First-principles data

Compound & Case & Method & Result \\
\hline
antipolar orthorhombic Pbca Hf0.5Zr0.5O2 with a lanthanum cation fraction of 12.5% and a compensating oxygen-vacancy concentration of 3.12% of O sites & clamped to the polar phase's (001) plane at -2% biaxial strain, in its own lowest orientation, one quasi-random Hf14Zr14La4O62 cell & r2SCAN+rVV10 & effective coordination number of La 7.0; average bond length lav of La 2.421 Å; effective coordination number of Hf 6.6; average bond length lav of Hf 2.127 Å; effective coordination number of Zr 6.5; average bond length lav of Zr 2.138 Å \\
monoclinic (P21/c) ZrO2 with La on 3.12% of the cation sites and V on 3.12% of the cation sites & stress-free, one quasi-random Zr30LaVO64 cell & r2SCAN+rVV10 & effective coordination number of La 6.6; average bond length lav of La 2.351 Å; effective coordination number of Zr 6.6; average bond length lav of Zr 2.138 Å; effective coordination number of V 4.5; average bond length lav of V 1.831 Å \\